First-principles data

CH2CHCHCO adsorbed on Rh(111) / rev-vdW-DF2 (remark: this method missed its lab check on binding energies) / harmonic Gibbs free energy of adsorption at 10 Pa and 200 °C -1.50 eV / harmonic Gibbs free energy of adsorption at 10 Pa and 300 °C -1.19 eV / harmonic Gibbs free energy of adsorption at 10 Pa and 400 °C -0.88 eV
(Y, Nb):ZrO2, antipolar orthorhombic Pbca, Y/(all cations) = 12.5%, Nb/(all cations) = 12.5%, stress-free, one quasi-random Zr24Y4Nb4O64 cell / r²SCAN+rVV10 (remark: not checked against measurements) / minimum pseudocubic lattice parameter 5.044 Å / intermediate axis length of the pseudocubic unit cell 5.101 Å / max(a_pc, b_pc, c_pc) 5.264 Å